Calculated properties

A neutral native O interstitial in Sr2MoAlO6 (Fm-3m) (cell size N_atoms = 40) was studied in mBEEF, where its density of states within about 0.4 eV of the Fermi energy equals 0.175 states/eV per atom, its spin polarisation in the vicinity of the Fermi level equals 77.65 %, its cell spin magnetic moment equals 2 Bohr magnetons and its maximum spin magnetic moment on a single atom equals 0.755 Bohr magnetons.
Within r2SCAN meta-GGA, a neutral F interstitial in MgNi2O4 (Cmcm) (cell size N_atoms = 42) (remark: doubtful: the average over energy may be far from the value at the Fermi level itself, and can even change the other way) is found to have a spin polarisation in the vicinity of the Fermi level of 90.94 %.